According to HSE06//r²SCAN+rVV10, AlN(10-10), with one NH2 on each top Al and one H on each top N, after adsorbing 1.1 HCl per nm² (0.93 nm² cell) has a valence band maximum of the slab's upper half relative to vacuum of -6.42 eV and a conduction band edge of the slab's upper half on the absolute (vacuum) scale of -1.55 eV.
At the r²SCAN+rVV10 level, initially bare amorphous HfO2, after replacing 2.5 O per nm² by 2 Br each (1.20 nm² cell) (remark: a rebuilt layer, which a real surface needn't reach; one patch of a glass that a learned potential made) shows a valence band maximum of the slab's upper half relative to vacuum of -6.94 eV and a conduction band edge of the slab's upper half on the absolute (vacuum) scale of -3.33 eV.
According to r²SCAN+rVV10, amorphous Si₃N₄ with NH₂ and NH (rearranged, 1.7 HCl adsorbed per nm²) (1.16 nm² cell) (remark: a rebuilt layer, which a real surface needn't reach; one patch of a glass that a learned potential made) has a valence band maximum of the slab's upper half relative to vacuum of -5.67 eV and a conduction band edge of the slab's upper half on the absolute (vacuum) scale of -1.20 eV.
At the HSE06//r²SCAN+rVV10 level, fluorinated MgO(111), with 13.1 bridging F per nm² (0.92 nm² cell) shows a valence band maximum of the slab's upper half relative to vacuum of -8.96 eV and a conduction band edge of the slab's upper half on the absolute (vacuum) scale of -1.81 eV.
At the HSE06//r²SCAN+rVV10 level, a rearranged form of α-cristobalite SiO2(101) with NH2, after replacing 1.2 NH2 per nm² by Cl (1.63 nm² cell) (remark: the surface is metastable, as it has a lower form) shows a valence band maximum of the slab's upper half relative to vacuum of -6.92 eV and a conduction band edge of the slab's upper half on the absolute (vacuum) scale of -0.81 eV.
At the HSE06//r²SCAN+rVV10 level, HCl-treated amorphous InGaZnO₄ (bare before treatment, 7.7 HCl/nm² adsorbed) (1.16 nm² cell) (remark: a rebuilt layer, which a real surface needn't reach; one patch of a glass that a learned potential made) shows a valence band maximum of the slab's upper half relative to vacuum of -8.35 eV and a conduction band edge of the slab's upper half on the absolute (vacuum) scale of -4.06 eV.
According to HSE06//r²SCAN+rVV10, hydroxylated β-Ga2O3(010), with 5.8 terminal OH and 5.8 bridging OH per nm², after adsorbing 4.4 HCl per nm² (1.37 nm² cell) has a valence band maximum of the slab's upper half relative to vacuum of -8.24 eV and a conduction band edge of the slab's upper half on the absolute (vacuum) scale of -4.18 eV.
According to HSE06//r²SCAN+rVV10, hydroxylated wurtzite ZnO(0001), with 5.6 bridging OH per nm² (1.08 nm² cell) (remark: the polar slab has an unscreened field) has a valence band maximum of the slab's upper half relative to vacuum of -5.00 eV and a conduction band edge of the slab's upper half on the absolute (vacuum) scale of -2.15 eV.